DFT results

crystal	symmetry	system	method	result
WCr2	No. 139	(001) facet, 8.8-Å-thick slab	PBEsol	density of states N(E) averaged over approximately EF ± 0.2 eV 1.069 states/eV per atom; spin polarization near the Fermi level 16.95 %; highest spin moment of any atom 2.295 μ_B
LaScPt2Ge2	No. 164	-	r²SCAN	density of states N(E) averaged over approximately EF ± 0.2 eV 0.329 states/eV per atom
Ti3InN	No. 12	(100) facet, 4.4-Å-thick slab	PBEsol	density of states N(E) averaged over approximately EF ± 0.2 eV 1.163 states/eV per atom
TaRu3	-	(0001)-oriented film, ~9 Å thick, outermost Ru replaced by Rh	HSE06	density of states N(E) averaged over approximately EF ± 0.2 eV 0.659 states/eV per atom